Relaxed structures from a DFT study of Cr on Ga's site at the Ga core of the perfect 60° dislocation in GaAs (F-43m)

They can include metastable forms and reference structures, such as a clean host or a free molecule. Learned potentials proposed many of the starting structures, and made any amorphous part.

The defect in the dipole's cell (As288CrGa287, net moment 3 μB), relaxed in r2SCAN:
576
Lattice="18.9511 -19.7375 -0.8986 22.6495 19.7375 0.508 0 0 16.0337" pbc="T T T"
As 22.999 -3.702 -0.003
Ga 18.334 -2.88 -0.007
Ga 25.294 -2.852 0.002
Ga 23.186 -6.162 0.139
As 16.099 -3.757 0.083
As 20.646 -16.858 0.212
Ga 23.026 -16.022 0.208
As 23.192 -13.553 0.237
As 25.612 -10.265 0.231
Ga 20.932 -9.449 0.223
As 20.88 -6.989 0.162
As 27.968 -6.903 0.21
Ga 16.269 -6.197 0.222
Ga 16.12 -16.037 0.272
As 16.276 -13.583 0.329
Ga 25.556 -12.759 0.253
Ga 18.581 -12.74 0.267
As 18.627 -10.284 0.268
Ga 27.958 -9.427 0.276
Ga 30.307 -5.969 0.304
As 30.323 -3.404 0.277
Ga 14.068 -9.487 0.387
As 14.013 -7.064 0.39
Ga 11.647 -3.02 0.415
As 11.139 -0.646 0.383
As 11.782 -10.299 0.512
Ga 32.866 -2.753 0.515
Ga 9.477 -6.371 0.622
As 7.164 -7.051 0.727
As 9.472 -3.988 0.745
As 40.425 -0.435 0.667
As 33.493 -0.327 0.739
Ga 35.904 0.441 0.699
As 36.457 2.864 0.841
Ga 5.171 -2.857 0.877
Ga 32.126 3.942 1.009
Ga 34.438 7.03 0.963
As 5.707 -0.439 1.075
Ga 8.133 0.331 1.069
Ga 1.197 0.444 1.05
As 8.822 2.744 1.139
As 29.889 3.069 1.144
As 32.123 6.337 1.062
Ga 27.562 7.075 1.24
Ga 29.816 10.279 1.165
Ga 11.356 3.451 1.265
As 11.315 6.004 1.251
Ga 13.652 6.923 1.327
As 13.661 9.444 1.279
As 27.524 9.495 1.258
Ga 25.334 13.589 1.342
Ga 25.434 3.752 1.406
As 18.404 6.152 1.407
As 25.31 6.195 1.351
Ga 20.709 6.984 1.401
As 20.67 9.445 1.378
Ga 16.005 10.271 1.351
Ga 22.974 10.283 1.352
As 23.03 12.739 1.382
As 16.07 12.758 1.359
Ga 18.429 13.556 1.4
As 25.504 16.041 1.422
As 14.444 -0.545 1.542
As 16.25 2.834 1.459
As 23.201 2.867 1.496
Ga 18.551 3.687 1.487
As 18.626 16.02 1.463
Ga 20.999 16.865 1.469
As 21.353 -0.437 1.74
As 28.164 -0.354 1.671
Ga 16.672 0.386 1.663
Ga 23.606 0.429 1.712
As 19.517 -3.716 2.021
As 26.627 -3.567 2.016
Ga 21.79 -2.877 1.976
Ga 30.224 0.821 2.036
Ga 14.933 -2.93 2.07
Ga 19.538 -16.019 2.224
Ga 22.047 -12.724 2.242
As 22.106 -10.254 2.229
Ga 24.44 -9.43 2.225
As 17.423 -7.015 2.227
As 24.415 -6.943 2.159
Ga 19.701 -6.17 2.157
Ga 26.751 -6.074 2.184
As 17.201 -16.882 2.261
As 19.715 -13.559 2.263
Ga 15.177 -12.736 2.347
As 29.123 -10.313 2.295
Ga 17.484 -9.462 2.276
As 31.49 -6.895 2.322
Cr 28.972 -2.656 2.251
As 15.199 -10.3 2.376
Ga 12.873 -6.268 2.412
As 12.751 -3.855 2.398
Ga 10.64 -9.525 2.539
Ga 33.865 -6.124 2.461
As 34.03 -3.642 2.518
As 10.616 -7.126 2.598
Ga 36.458 -2.865 2.575
As 36.967 -0.433 2.691
Ga 39.35 0.422 2.681
Ga 6.076 -6.208 2.755
Ga 8.462 -3.095 2.792
Ga 32.54 0.697 2.787
As 6.159 -3.777 2.856
Ga 35.448 3.774 2.865
As 35.534 6.199 2.945
As 2.269 -0.414 3.048
As 33.154 3.058 2.984
As 9.047 -0.727 3.095
Ga 4.648 0.438 3.077
As 5.205 2.866 3.108
Ga 7.653 3.622 3.138
Ga 30.996 7.11 3.088
As 30.966 9.512 3.146
Ga 28.763 3.894 3.162
As 7.762 6.116 3.162
As 28.718 6.304 3.223
Ga 10.141 6.894 3.234
As 12.666 2.705 3.307
As 24.113 9.459 3.348
Ga 12.495 10.316 3.263
Ga 26.395 10.306 3.279
As 26.427 12.742 3.329
Ga 13.145 0.234 3.424
As 26.591 2.924 3.413
Ga 14.986 3.636 3.421
As 14.878 6.122 3.355
As 21.88 6.163 3.411
Ga 17.206 6.966 3.398
Ga 24.158 7.011 3.36
As 17.181 9.443 3.365
Ga 19.51 10.264 3.382
As 19.575 12.729 3.402
Ga 21.903 13.565 3.397
Ga 24.434 16.89 3.441
As 19.761 2.86 3.516
Ga 22.034 3.708 3.487
As 22.1 16.023 3.463
As 17.895 -0.445 3.715
Ga 20.153 0.413 3.705
Ga 27.026 0.505 3.688
As 24.807 -0.424 3.763
As 23.017 -3.702 4.009
Ga 18.336 -2.878 4.003
Ga 25.325 -2.857 3.996
Ga 23.19 -6.164 4.146
As 16.101 -3.755 4.093
As 20.646 -16.858 4.22
Ga 23.026 -16.022 4.216
As 23.193 -13.553 4.245
As 25.615 -10.265 4.239
Ga 20.933 -9.448 4.23
As 20.881 -6.986 4.168
As 27.982 -6.9 4.213
Ga 16.27 -6.195 4.231
As 30.446 -3.49 4.198
Ga 16.119 -16.038 4.278
As 16.276 -13.583 4.336
Ga 25.557 -12.759 4.259
Ga 18.581 -12.74 4.274
As 18.628 -10.283 4.274
Ga 27.961 -9.424 4.277
Ga 30.346 -6.012 4.318
Ga 14.071 -9.482 4.395
As 14.015 -7.06 4.398
Ga 11.646 -3.021 4.423
As 11.139 -0.646 4.391
As 11.787 -10.292 4.52
Ga 32.906 -2.782 4.543
Ga 9.476 -6.371 4.63
As 7.164 -7.052 4.734
As 40.426 -0.435 4.675
As 33.493 -0.34 4.749
Ga 35.902 0.437 4.706
As 9.472 -3.988 4.753
As 36.456 2.861 4.848
Ga 5.17 -2.857 4.886
Ga 32.135 3.964 5.017
Ga 34.444 7.04 4.97
As 5.707 -0.44 5.083
Ga 8.132 0.331 5.077
Ga 1.197 0.444 5.058
As 8.821 2.744 5.147
As 32.131 6.354 5.069
As 29.898 3.112 5.154
Ga 27.563 7.072 5.246
Ga 29.816 10.278 5.173
Ga 11.356 3.451 5.273
As 11.315 6.003 5.259
Ga 13.652 6.921 5.337
As 13.661 9.441 5.29
As 27.524 9.493 5.265
Ga 25.441 3.745 5.417
As 18.404 6.153 5.415
As 25.313 6.19 5.358
Ga 20.709 6.984 5.411
As 20.67 9.445 5.386
Ga 16.005 10.269 5.362
Ga 22.974 10.283 5.361
As 23.029 12.739 5.391
As 16.072 12.756 5.37
Ga 18.43 13.556 5.411
Ga 25.333 13.589 5.35
As 25.504 16.041 5.43
As 16.25 2.835 5.468
As 23.206 2.866 5.506
Ga 18.551 3.687 5.496
As 18.629 16.02 5.473
Ga 21 16.864 5.478
As 14.444 -0.544 5.55
As 21.36 -0.438 5.749
As 28.278 -0.371 5.739
Ga 16.672 0.387 5.672
Ga 23.614 0.428 5.73
As 19.524 -3.714 6.027
As 26.619 -3.651 6.05
Ga 21.8 -2.876 5.988
Ga 14.933 -2.929 6.078
Ga 28.986 -2.792 6.092
Ga 30.265 0.899 6.061
Ga 19.536 -16.021 6.232
Ga 22.041 -12.731 6.249
As 22.097 -10.265 6.236
Ga 24.428 -9.448 6.232
As 17.426 -7.013 6.234
As 24.397 -6.971 6.166
Ga 19.704 -6.169 6.165
Ga 26.726 -6.131 6.188
As 17.199 -16.883 6.269
As 19.711 -13.562 6.271
As 29.122 -10.314 6.302
Ga 17.487 -9.459 6.284
As 31.499 -6.913 6.346
Ga 15.182 -12.731 6.355
As 15.203 -10.296 6.383
Ga 12.873 -6.266 6.42
As 12.751 -3.854 6.407
Ga 10.641 -9.523 6.548
Ga 33.872 -6.134 6.478
As 34.051 -3.652 6.543
As 10.616 -7.124 6.606
Ga 36.471 -2.867 6.592
As 36.97 -0.433 6.698
Ga 39.351 0.421 6.688
Ga 6.076 -6.208 6.763
Ga 8.461 -3.095 6.8
Ga 32.566 0.722 6.792
As 6.159 -3.777 6.864
Ga 35.46 3.785 6.872
As 33.169 3.079 6.989
As 35.54 6.208 6.953
As 9.046 -0.728 7.103
As 2.269 -0.414 7.057
Ga 4.648 0.438 7.086
As 5.204 2.865 7.116
Ga 7.652 3.622 7.146
Ga 30.997 7.113 7.096
Ga 28.759 3.906 7.174
As 7.761 6.115 7.17
As 28.717 6.312 7.235
Ga 10.139 6.893 7.242
As 30.967 9.515 7.154
As 12.665 2.705 7.315
Ga 12.497 10.305 7.281
Ga 26.395 10.305 7.286
As 26.428 12.741 7.337
Ga 13.144 0.234 7.432
As 26.598 2.91 7.42
Ga 14.985 3.636 7.429
As 14.877 6.122 7.365
As 21.881 6.163 7.418
Ga 17.205 6.966 7.407
Ga 24.16 7.008 7.367
As 17.181 9.442 7.375
As 24.114 9.457 7.356
Ga 19.509 10.265 7.391
As 19.575 12.73 7.412
Ga 21.903 13.566 7.406
As 19.762 2.859 7.524
Ga 22.035 3.707 7.495
As 22.1 16.024 7.473
Ga 24.434 16.89 7.45
As 17.897 -0.445 7.723
Ga 20.156 0.413 7.713
Ga 27.049 0.489 7.701
As 24.824 -0.432 7.77
As 23.024 -3.705 8.019
Ga 18.339 -2.879 8.01
Ga 25.333 -2.868 8.014
As 16.103 -3.754 8.1
As 20.645 -16.859 8.228
Ga 23.025 -16.024 8.224
As 25.61 -10.271 8.247
Ga 20.931 -9.45 8.238
As 20.879 -6.989 8.178
As 27.963 -6.917 8.222
Ga 16.272 -6.194 8.239
Ga 23.187 -6.169 8.154
As 30.347 -3.438 8.21
Ga 16.123 -16.036 8.287
As 16.277 -13.582 8.345
As 23.191 -13.556 8.253
Ga 25.555 -12.763 8.269
Ga 18.581 -12.74 8.283
As 18.627 -10.284 8.283
Ga 27.957 -9.436 8.288
Ga 30.307 -5.995 8.299
Ga 14.072 -9.481 8.403
As 14.016 -7.059 8.406
Ga 11.645 -3.02 8.431
As 11.138 -0.645 8.399
As 11.788 -10.29 8.528
Ga 32.887 -2.744 8.519
Ga 9.477 -6.37 8.638
As 7.164 -7.051 8.743
As 40.426 -0.435 8.684
Ga 35.913 0.444 8.713
As 9.471 -3.988 8.762
As 33.502 -0.32 8.755
Ga 5.171 -2.857 8.894
As 36.46 2.867 8.856
Ga 32.138 3.968 9.025
Ga 34.446 7.042 8.978
As 5.707 -0.44 9.092
Ga 8.132 0.33 9.085
Ga 1.197 0.443 9.067
As 32.133 6.356 9.077
As 8.82 2.744 9.155
As 29.9 3.112 9.161
Ga 29.816 10.279 9.181
Ga 11.355 3.451 9.281
As 11.314 6.004 9.268
Ga 13.652 6.919 9.349
Ga 27.561 7.077 9.256
As 13.663 9.437 9.305
As 27.524 9.496 9.275
Ga 25.444 3.741 9.418
As 18.403 6.153 9.423
As 25.313 6.187 9.365
Ga 20.708 6.985 9.417
As 20.67 9.445 9.395
Ga 16.007 10.266 9.374
Ga 22.974 10.284 9.367
As 23.03 12.739 9.399
As 16.074 12.752 9.386
Ga 18.432 13.555 9.422
Ga 25.334 13.588 9.359
As 25.504 16.04 9.439
As 16.248 2.835 9.476
As 23.208 2.862 9.511
Ga 18.549 3.687 9.502
As 18.634 16.019 9.489
Ga 21.003 16.864 9.49
As 14.442 -0.545 9.557
Ga 16.67 0.386 9.678
Ga 23.619 0.422 9.733
As 21.363 -0.439 9.755
As 28.273 -0.358 9.769
As 19.523 -3.715 10.036
Ga 21.799 -2.879 9.993
As 26.607 -3.654 10.073
Ga 14.932 -2.93 10.085
Ga 28.95 -2.768 10.142
Ga 30.266 0.903 10.076
Ga 19.537 -16.022 10.241
As 22.096 -10.266 10.245
Ga 24.426 -9.45 10.241
As 17.425 -7.013 10.243
As 24.393 -6.973 10.176
Ga 19.702 -6.17 10.174
Ga 26.721 -6.134 10.202
As 17.2 -16.883 10.278
As 19.711 -13.563 10.28
Ga 22.041 -12.732 10.258
As 29.119 -10.314 10.313
Ga 17.487 -9.459 10.293
As 31.478 -6.883 10.34
Ga 15.183 -12.73 10.363
As 15.202 -10.296 10.392
Ga 12.874 -6.266 10.428
As 12.751 -3.854 10.414
Ga 33.858 -6.123 10.48
As 34.016 -3.639 10.535
Ga 10.642 -9.522 10.556
As 10.616 -7.124 10.615
Ga 36.453 -2.863 10.594
As 36.967 -0.432 10.708
Ga 39.351 0.421 10.697
Ga 6.077 -6.209 10.772
Ga 8.461 -3.095 10.809
Ga 32.567 0.727 10.801
As 6.16 -3.777 10.873
Ga 35.462 3.787 10.88
As 33.171 3.083 10.997
As 35.541 6.21 10.961
As 9.046 -0.727 11.113
As 2.269 -0.414 11.065
Ga 4.648 0.438 11.094
As 5.204 2.865 11.125
Ga 30.998 7.114 11.105
Ga 7.652 3.622 11.155
Ga 28.758 3.906 11.181
As 7.76 6.115 11.179
As 28.718 6.313 11.243
As 30.967 9.516 11.163
As 12.665 2.706 11.324
Ga 10.139 6.893 11.252
Ga 12.489 10.322 11.283
Ga 26.396 10.305 11.296
As 26.428 12.741 11.347
Ga 13.145 0.234 11.44
As 26.593 2.917 11.429
Ga 14.985 3.635 11.44
As 14.878 6.121 11.376
As 21.88 6.163 11.424
Ga 17.206 6.964 11.416
Ga 24.158 7.012 11.37
As 17.183 9.441 11.385
As 24.113 9.459 11.363
Ga 19.511 10.263 11.401
As 19.577 12.728 11.423
Ga 21.905 13.565 11.415
As 19.759 2.859 11.529
Ga 22.031 3.707 11.497
As 22.102 16.023 11.483
Ga 24.436 16.89 11.46
As 17.892 -0.446 11.727
Ga 20.149 0.412 11.714
Ga 27.039 0.5 11.72
As 24.818 -0.429 11.781
As 23.017 -3.705 12.03
Ga 18.334 -2.88 12.016
Ga 25.323 -2.865 12.033
As 16.099 -3.755 12.107
As 20.645 -16.859 12.237
Ga 23.025 -16.023 12.233
Ga 20.93 -9.451 12.247
As 20.878 -6.99 12.187
As 27.96 -6.913 12.235
Ga 16.271 -6.195 12.247
Ga 23.184 -6.168 12.164
As 30.333 -3.427 12.242
Ga 16.122 -16.036 12.296
As 23.191 -13.556 12.262
Ga 25.555 -12.762 12.278
Ga 18.581 -12.74 12.292
As 18.626 -10.285 12.292
As 25.609 -10.27 12.257
Ga 27.955 -9.433 12.299
Ga 30.301 -5.984 12.314
As 16.276 -13.582 12.354
Ga 14.072 -9.482 12.412
As 14.015 -7.06 12.415
Ga 11.646 -3.021 12.44
As 11.139 -0.646 12.407
As 11.787 -10.29 12.537
Ga 32.875 -2.742 12.533
Ga 9.477 -6.371 12.647
As 40.424 -0.435 12.693
Ga 35.908 0.444 12.723
As 7.165 -7.052 12.752
As 9.472 -3.988 12.77
As 33.496 -0.32 12.764
Ga 5.172 -2.857 12.903
As 36.459 2.866 12.865
Ga 32.138 3.968 13.034
Ga 34.446 7.041 12.987
As 5.707 -0.439 13.101
Ga 8.132 0.331 13.095
Ga 1.196 0.443 13.076
As 32.133 6.356 13.086
As 8.821 2.745 13.165
As 29.901 3.113 13.167
Ga 29.817 10.278 13.191
Ga 11.356 3.452 13.29
As 11.314 6.006 13.277
Ga 27.562 7.073 13.266
As 13.657 9.451 13.31
As 27.525 9.493 13.284
Ga 25.43 3.757 13.417
As 18.405 6.151 13.432
As 25.309 6.198 13.37
Ga 13.65 6.927 13.355
Ga 20.71 6.983 13.425
As 20.671 9.444 13.403
Ga 16.003 10.272 13.379
Ga 22.975 10.282 13.376
As 23.031 12.738 13.408
As 16.066 12.76 13.388
Ga 18.426 13.557 13.428
Ga 25.335 13.589 13.368
As 25.506 16.041 13.448
As 16.25 2.833 13.485
As 23.199 2.868 13.515
Ga 18.551 3.686 13.511
As 18.622 16.021 13.491
Ga 20.997 16.865 13.496
As 14.443 -0.546 13.566
Ga 16.672 0.385 13.687
Ga 23.596 0.429 13.73
As 21.346 -0.438 13.757
As 28.257 -0.35 13.785
As 19.514 -3.717 14.042
Ga 21.785 -2.877 13.997
As 26.6 -3.644 14.09
Ga 14.933 -2.931 14.094
Ga 30.255 0.904 14.085
Ga 19.536 -16.021 14.25
As 24.393 -6.971 14.186
Ga 19.702 -6.171 14.183
Ga 26.719 -6.124 14.214
Ga 28.947 -2.759 14.194
As 17.199 -16.883 14.287
As 19.711 -13.563 14.289
Ga 22.041 -12.731 14.267
As 22.096 -10.265 14.254
As 29.12 -10.309 14.323
Ga 17.486 -9.461 14.302
Ga 24.426 -9.447 14.25
As 17.424 -7.015 14.252
Ga 15.181 -12.732 14.373
As 15.201 -10.298 14.401
As 31.476 -6.871 14.353
Ga 12.873 -6.268 14.437
As 12.751 -3.855 14.423
Ga 33.857 -6.119 14.488
As 34.014 -3.637 14.544
Ga 10.641 -9.524 14.565
As 10.616 -7.126 14.624
Ga 36.451 -2.862 14.603
As 36.965 -0.432 14.717
Ga 39.349 0.421 14.706
Ga 6.077 -6.208 14.78
Ga 8.462 -3.095 14.817
Ga 32.559 0.722 14.812
As 6.16 -3.777 14.882
Ga 35.46 3.785 14.89
As 33.169 3.076 15.005
As 35.539 6.207 14.97
As 9.047 -0.727 15.12
As 2.269 -0.413 15.074
Ga 4.648 0.438 15.103
As 5.205 2.866 15.134
Ga 30.997 7.111 15.115
Ga 7.653 3.623 15.164
Ga 28.762 3.898 15.192
As 7.761 6.117 15.188
As 30.967 9.512 15.173
As 12.666 2.705 15.332
As 28.719 6.307 15.254
Ga 10.14 6.896 15.261
Ga 12.488 10.329 15.295
Ga 26.396 10.306 15.304
Ga 13.146 0.234 15.449
As 26.577 2.95 15.427
Ga 14.986 3.636 15.446
As 14.878 6.122 15.38
As 21.88 6.163 15.435
Ga 17.206 6.966 15.423
Ga 24.158 7.011 15.383
As 17.182 9.443 15.39
As 24.114 9.459 15.373
Ga 19.51 10.264 15.407
As 19.575 12.729 15.427
As 26.428 12.741 15.355
Ga 21.904 13.565 15.422
As 19.761 2.859 15.54
Ga 22.033 3.708 15.508
As 22.099 16.023 15.488
Ga 24.434 16.89 15.467
As 17.893 -0.447 15.739
Ga 20.151 0.412 15.727
Ga 26.985 0.544 15.693
As 24.784 -0.419 15.769
